* Pca2_1 ZrO₂ (001) slab in vacuum (6 cation layers), polar axis: c, cell area: 27 Å², NH₃ uptake: 1 per face per cell, face labels: as-cut polarization: HSE06 on r2SCAN+rVV10 geometries (remark: not checked against measurements; the film left that phase as it relaxed, and what it became depends on the search; sensitive to the arrangement of H; the k-mesh can miss a band edge) ionization potential of the positively poled surface 6.18 eV, ionisation energy I of the surface with negative bound charge 6.19 eV, electron affinity (EA) on the face with positive polarisation charge 1.22 eV, electron affinity of the negative polar surface 1.23 eV, calculated E_gap (counting any surface states) 4.96 eV
* vacuum-separated Hf₀.₅Zr₀.₅O₂ (100) slab containing 6 cation planes and constructed from the antipolar orthorhombic structure (space group Pbca), indexing cell: 10.0 × 5.2 × 5.1 Å, cation order: alternating Hf/Zr planes, biaxial strain: +3%, adsorbates: none: one-shot HSE06 on r2SCAN+rVV10 orbitals and geometries (remark: not checked against measurements; the k-mesh can miss a band edge) average ionization potential of the two surfaces 8.16 eV, mean electron affinity of the two faces 3.03 eV, calculated E_gap (counting any surface states) 5.13 eV
* m-HfO₂ (011) slab in vacuum (P21/c, 8 cation layers), HCl coverage of 3 per 37 Å² on each side: r2SCAN+rVV10 (remark: the same calculation in HSE06 missed its lab check; some molecules are loosely bound and turn easily; sensitive to the arrangement of H; the k-mesh can miss a band edge) IP (bulk VBM, average of both sides) 8.77 eV